beta-Li3PO4 [Pmn21], +1.6% uniaxial strain along [001] by GGA-PBE → mh* (harmonic average over directions) 3.416 m_0, ΔE vs. the undeformed cell 0.779 meV/atom, uniaxial stress (tension positive) 1.927 GPa
Ba2SrTeO6 [R-3, #148] by GGA-PBEsol (remark: doubtful) → mh* (harmonic average over directions) 3.910 m_0
ordered Ge0.5Si2.5N4 [I-4, #82], +0.8% biaxial strain in the (001) plane by GGA-PBEsol (remark: doubtful) → mh* (harmonic average over directions) 1.305 m_0
ordered In0.5Ga0.5S, isolated sheet, -0.5% biaxial strain in its plane by optB86b-vdW (remark: doubtful) → mh* (harmonic average over directions) 4.417 m_0
CaSnPbCl6 [P312] by GGA-PBE → mh* (harmonic average over directions) 0.874 m_0
alpha-PbF2 [Pnma], +1% biaxial strain in the (010) plane by r²SCAN (remark: doubtful) → mh* (harmonic average over directions) 1.672 m_0
MoSSe [P-6m2], -1.5% biaxial strain in the (0001) plane by GFN1-xTB (tight binding) (remark: doubtful: it relaxed to a cell whose proportions differ from the given one's by over 8%) → mh* (harmonic average over directions) 1.531 m_0, ΔE vs. the undeformed cell 4.630 meV/atom, average in-plane stress (σxx + σyy)/2 (tensile > 0) -2.669 GPa
ordered YSc0.5In0.25Ga0.25N2 [Cm, #8] by r²SCAN → mh* (harmonic average over directions) 0.630 m_0